Q: What does DFT-r2SCAN give for EuZr4(PO4)6 (space group R-3, no. 148)?
A: The volume per atom is 15 A^3/atom.

Task: estimate the DFT-r2SCAN result for CaMg3Al8 (space group P3m1, no. 156).
Answer: bandwidth of hyperbolic dispersion 0.00 eV and average interband dielectric loss factor ε″ over the 800–2500 nm band 87

Task: estimate the DFT-r2SCAN result for Ta3CoAl2N (space group Fd-3m).
Answer: ΔE_f -0.7 eV/atom

Q: What does r2SCAN+U give for Rb4U3PuO12 (space group C2/m, no. 12)?
A: The mean Bader atomic volume of rubidium is 22.3 Å³, the mean Bader atomic volume of uranium is 15.0 Å³, the mean Bader atomic volume of plutonium is 16.3 Å³ and the mean Bader atomic volume of oxygen is 14.7 Å³.